First-principles data

## InGaZnO₄ [No. 10], Sn-Zn pair (SnGa–ZnGa), Ga and Zn ordered in rows, charge 0, atom: O with 3 Zn at 1.99 to 2.05 Å and 1 Sn at 2.07 Å, 2.0 Å from the defect
r2SCAN ΔSCF results
remark: such values missed their lab check
O 1s core-level shift relative to the same site in the perfect crystal: 0.15 eV
O 1s core-level binding energy shift relative to the average over O sites in the perfect crystal: 0.22 eV
initial-state O 1s binding-energy shift with respect to the corresponding site in the pristine crystal: 0.25 eV
final-state relaxation contribution to the O 1s BE shift from the perfect-lattice value at the same site: -0.10 eV

## α-cristobalite SiO2(101) with 4.9 single silanols per nm², O atom (in Cl3GeH2HfO3; bonded to H and Ge; accepting an H bond from O, donating an H bond to O; one of 2 alike) of the adsorbed product of the step Ge-O-H* + HfCl4 → Ge-O-HfCl3* + HCl (earlier: GeCl4 binds at O-H and loses Cl as HCl, then H2O replaces the grafted group's Cl with OH, releasing HCl (three times)), coverage 0.61 per nm²
HSE06 ΔSCF on r2SCAN+rVV10 geometries results
remark: not checked against measurements; the product may have lower forms
XPS chemical shift of O 1s vs. O bonded to 2 H in H₂O(g): -2.02 eV